Calculated properties

According to r2SCAN ΔSCF, Sc on Zr's site next to Sc on Zr's site in monoclinic ZrO2 in P21/c (charge 0, atom: Sc with 7 O at 2.08 to 2.31 Å, part of the defect) (remark: such values missed their lab check, which had only other elements) has a Sc 2p binding energy minus that of scandium substituting for zirconium in charge state -1 of 0.30 eV, an initial-state Sc 2p binding-energy shift with respect to the Sc_Zr defect with charge -1 of 0.35 eV and a Sc 2p XPS shift due to final-state effects (referenced to scandium substituting for zirconium in the -1 charge state) of -0.05 eV.